First-principles data

Compound; Symmetry; Method; Volume [Å³/atom]
Ga1 N1 O2 Zn2; Cmc2_1; HSE06; 11.7